Computed values

* m-HfO2 (110) slab in vacuum (P21/c, 8 cation layers), double-sided NH3 adsorption, 3 per side per 38 Å² cell: one-shot HSE06 on r²SCAN+rVV10 orbitals and geometries (remark: not checked against measurements; some molecules are loosely bound and turn easily; sensitive to the arrangement of H; the k-mesh can miss a band edge) depth of the bulk conduction band minimum below the mean vacuum level of the two faces 0.47 eV
* amorphous indium gallium zinc oxide with an atomic ratio of In:Ga:Zn = 4:2:3, In atom (with a share of the trapped electrons; neighbours O at 2.10, 2.18, 2.21 and 2.37 Å; nearest metal Ga at 3.13 Å; 1.67 Å from the defect) at an O vacancy (charge 0; the missing O was bonded to 2 In, 1 Ga and 1 Zn; nearest metals In at 1.7 Å, Zn at 1.9 Å, In at 2.5 Å, Ga at 2.6 Å and Zn at 3.5 Å): LAK ΔSCF on r²SCAN geometries (remark: not checked against measurements; a learned potential made the glass; it may ionize in a larger cell) EB(In 3d) − ⟨EB(In 3d, defect-free film)⟩ -0.91 eV
* methylated a-SiO2 slab modeling SiOCH, bearing 2.8 Si-CH3 groups and 1.4 OH groups per nm², reaction O-H* + Si(nPr)(OMe)3 → O-Si(nPr)(OMe)2* + MeOH (Si(nPr)(OMe)3 = trimethoxy(propyl)silane), A = 1.45 nm², P = 10 Pa: transition-state theory on rev-vdW-DF2//r²SCAN+rVV10 (remark: this method missed its lab check on sticking probabilities; one patch of a glass that a learned potential made; the saddle covers only part of the step; the slab may have a lower form) log10 of the net rate per site in s⁻¹ at 150 °C, for this reaction in the absence of competing ones -8.5, log10 of the net rate per site in s⁻¹ at 250 °C, for this reaction in the absence of competing ones -7.8, log10 of the net rate per site in s⁻¹ at 350 °C, for this reaction in the absence of competing ones -7.3, log10 of the net rate per site in s⁻¹ at 450 °C, for this reaction in the absence of competing ones -7.0
* CHCHCC* → CCHCC* + H* on Al/Co-terminated CoAl(110): harmonic transition-state theory on r²SCAN+rVV10//rev-vdW-DF2 (remark: the same calculation in rev-vdW-DF2 missed its lab check on barriers; the slab's lower magnetic state isn't used) 200 °C forward rate constant, log10(k/s⁻¹) 9.0, 300 °C forward rate constant, log10(k/s⁻¹) 9.8, 400 °C forward rate constant, log10(k/s⁻¹) 10.4, log10(k_rev/s⁻¹) at 300 °C, per site at unit coverages 6.3
* water-solvated [Sb(C2O4)(OH)(H2O)] complex, distorted seesaw, singlet, ligand bound by 2 carboxyl O; ligand, in any protonation state: oxalate: ωB97M-V/SMD//B3LYP-D4 with no outer waters Wiberg bond order, Sb–carboxyl O (minimum) 0.45, maximum Sb–O(carboxyl) Wiberg bond index (WBI) 0.51, Sb–OH Wiberg bond index 0.77, Wiberg bond order between Sb and coordinated water 0.26
* gas-phase reaction Be(NMe2)2 → Be(NMe2) + NMe2: PBE0-D3(BJ) d(Be-N) to the leaving ligand in the reactant 1.508 Å, sum of Wiberg-Mayer bond orders to the leaving ligand 0.50, relaxed force constant of the bond that breaks 437 N/m, atoms-in-molecules (AIM) charge on the leaving ligand in the reactant -0.85 e, De to unrelaxed fragments 419 kJ/mol
* the gas-phase ligand exchange WOCl4 + SiH2I2 → WOCl3I + SiH2ClI: CCSD(T)//ωB97X-D3(BJ) (remark: not checked against measurements) ΔHr(T = 298 K) -8.1 kJ/mol
* tantalum (space group Im-3m), step running along the [001] direction on the (110) facet, one atomic layer in height, derived from (310) without reconstruction, steps separated by terraces of width 4.6 Å: r²SCAN+rVV10 on rescaled PBEsol geometries (remark: such dipoles came out smaller than the few measured ones) step dipole per period along the edge (positive values lower the work function) 0.466 D